Computed values

r²SCAN predicts that Ir (space group Fm-3m) (in biaxial tension in (110), equal strains in the plane, free along its normal) (remark: past the first instability in r2SCAN) has an Ir–Ir distance for the most elongated neighbor pair under 8% biaxial strain of 2.935 Å, an Ir–Ir distance for the most elongated neighbor pair under 10% biaxial strain of 2.990 Å, an Ir–Ir distance for the most elongated neighbor pair under 12% biaxial strain of 3.044 Å, an Ir–Ir distance for the most elongated neighbor pair under 14% biaxial strain of 3.098 Å, an Ir–Ir distance for the most elongated neighbor pair under 16% biaxial strain of 3.153 Å and an Ir–Ir distance for the most elongated neighbor pair under 18% biaxial strain of 3.207 Å.